Computed values

| compound | space group | system | measured | functional | remark | result |
|---|---|---|---|---|---|---|
| tetragonal aluminum phosphide (AlP) | P4₂/mnm, tetragonal | (001) facet, 15.6 Å film | - | PBEsol+D3(BJ) | - | ionisation energy 5.76 eV |
| trigonal Al₆InScN₈ | P3m1, trigonal | neutral O interstitial, 48-atom cell, from the pure elements | - | SCAN | doubtful: it includes the strain energy of another functional's geometry | formation energy E_f 0.16 eV |
| rhombohedral Ir₄As₄TeSe₃ | R3, rhombohedral | - | - | vdW-DF2 | - | mean atomic volume 20.9 Å³ per atom |
| scheelite-type dysprosium vanadate | - | - | DyVO4 (phase not stated): ordered moment = 9.1 μB (for Dy, 1.5 K, Mössbauer spectroscopy) | sX-LDA | doubtful | largest local magnetic moment (spin contribution) 5.872 Bohr magnetons |
| MoFe3Ir12 | P4/mmm | Ni substituting for Ir (site 4 of 5), 8.33% Ni | - | HSE12 | not the ground state | average DOS within approximately ±0.4 eV of the Fermi level 0.428 states/eV per atom; spin polarisation in the vicinity of the Fermi level 19.41 %; total magnetic moment per cell 13.63 Bohr magnetons; largest local magnetic moment (spin contribution) 3.789 Bohr magnetons |
| tetragonal Pt₂FeW | I4/mmm, tetragonal | - | - | PBEsol | - | softest optical mode frequency at q = 0 (negative if unstable) 93.90 1/cm |
| hexagonal Ir₂B₃ | P6₃/mmc, hexagonal | neutral He interstitial, 70-atom cell | - | r2SCAN | doubtful: the cell, or its vacuum, may be too small for this result | largest atomic shift in the host crystal 0.671 Å |
| orthorhombic Ga₄InPAs₄ | Imm2, orthorhombic | (010) facet, 8.1 Å film | - | r2SCAN | - | computed VBM–CBM gap 1.21 eV |
| RhWTi₂ | - | (110) surface slab, about 9 Å thick, with Cr for the outermost Ti | - | r2SCAN | - | average DOS within approximately ±0.2 eV of the Fermi level 0.699 states/eV per atom; spin polarisation in the vicinity of the Fermi level 16.72 %; largest local magnetic moment (spin contribution) 2.773 Bohr magnetons |
| monoclinic ordered FrCl₀.₄I₀.₆ | C2/m, monoclinic | - | - | HSE06 | - | mean interatomic distance between chlorine and its 6 nearest neighbouring atoms 3.690 Å |
| cubic NbTi | Pm3̄m, cubic | (110) facet, 4.6 Å film | - | MACE-MPA-0 (machine-learned potential) | - | surface energy γ 1.70 J/m2 |
| MoP | P3m1 | Ta substituting for Mo, 1 in 18 | - | HSE06 | - | average DOS within approximately ±0.4 eV of the Fermi level 0.331 states/eV per atom |
| tetragonal Sn₅Mo | I4/mcm, tetragonal | - | - | PET-OMat-S (machine-learned potential) | - | elastic stiffness coefficient c44 28.74 GPa; isotropic Poisson ratio (VRH) 0.283; isotropic aggregate VP 3.987 km/s; transverse wave speed cT in a polycrystalline solid 2.194 km/s; Debye temperature ΘD from the average sound velocity 250.9 K |
| orthorhombic MgBaSi | Pnma, orthorhombic | (010) facet, 11.9 Å film | - | rMS-RPBEl | - | surface energy γ 0.71 J/m2 |
| rhombohedral AlIn₂ScN₄ | R3m, rhombohedral | - | - | WC | doubtful | hole conductivity effective mass (directional harmonic mean) 0.604 mₑ |
| orthorhombic AlAu₅Pd₆ | Immm, orthorhombic | (001) facet, 12.4 Å film | - | PBEsol | - | surface energy γ 1.42 J/m2 |
| monoclinic GaAl₂Ag₄ | Pm, monoclinic | - | - | PET-MAD-S 1.6 (machine-learned potential) | - | bulk modulus B0 86 GPa |
| cubic ordered Mg₀.₇₅Cd₀.₂₅S | P4̄3m, cubic | Se-for-S substitution, 1 in 16 | - | PET-OMAD-S (machine-learned potential) | - | ΔE_sub 0.38 eV |
| β-aluminum titanate | Cmcm, orthorhombic | Ir-for-Al substitution, 1 in 12 | - | GW (G0W0 from r2SCAN) | - | computed largest gap near EF 3.498 eV; computed HOMO-LUMO energy gap ΔEHL 3.498 eV |
| Hf2ZrTiTe8 | - | neutral Hf vacancy in a sheet, 36-atom cell | - | r2SCAN | - | thickness d from the bottommost to the topmost atom 3.600 Å; average outward breathing displacement of the defect's nearest neighbours 0.000 Å; largest atomic shift in the host crystal 0.295 Å |
| rhombohedral TlGdSe₂ | R3̄m, rhombohedral | (112̄0) facet, 4.1 Å film | - | r2SCAN | doubtful: it includes the strain energy of another functional's geometry | surface energy γ 0.48 J/m2 |
| hexagonal ZnKP | P6̄m2, hexagonal | (112̄0) facet, 6.0 Å film | - | r2SCAN | - | computed VBM–CBM gap 1.31 eV |
| rhombohedral Ga₂InAu₄ | R3̄m, rhombohedral | - | - | PBEsol | without LO-TO splitting | highest-frequency Γ mode without LO–TO splitting 185 1/cm |
| Ag14InSn | P4/mmm | - | - | MS-B86bl | - | average DOS within approximately ±0.4 eV of the Fermi level 0.284 states/eV per atom |
| B11 AgTi | - | K-for-Ti substitution, 1 in 16 | - | HSE06 | doubtful: it includes the strain energy of another functional's geometry | ΔE_sub 5.08 eV |
| RhPt2Zn | Cmmm | - | - | PBEsol | - | average DOS within approximately ±0.4 eV of the Fermi level 0.747 states/eV per atom |
| Ru5AuGa6 | Immm | - | - | r2SCAN+rVV10+SOC | doubtful: it includes the strain energy of another functional's geometry | E_f -0.35 eV/atom |
| rhombohedral Ag₃AsO₃ | R3c, rhombohedral | - | - | r2SCAN+D4 | - | E_f -0.69 eV/atom |
| triclinic Ga₇N₃Sb₂As₂ | P1, triclinic | - | - | rMS-RPBEl | doubtful: it includes the strain energy of another functional's geometry | E_f -0.01 eV/atom |
| Hf3AlCN | P-3m1 | neutral Hf vacancy (next to 6 N), 48-atom cell | - | BEEF-vdW | - | average DOS within approximately ±0.4 eV of the Fermi level 0.325 states/eV per atom |
| hexagonal Au₂Sb | P6₃/mmc, hexagonal | (112̄0) facet, 6.2 Å film | - | r2SCAN | - | workfunction 4.70 eV |
| trigonal InAg₂ScO₄ | P3̄m1, trigonal | - | - | PBEsol | - | conduction-band effective mass 0.38 mₑ |